First-principles data

formula	space group	system	method	result
ZrSn2S2Se4	P3m1	-1.2% uniaxial strain along [0001]	r²SCAN+D3(BJ)	energy relative to the unstrained cell 0.361 meV/atom; uniaxial stress, positive in tension -0.388 GPa
rock-salt GaN	Fm-3m	+4.5% biaxial strain in the (110) plane	DFT-PBEsol	energy relative to the unstrained cell 57.58 meV/atom; mean in-plane stress, positive in tension 20.07 GPa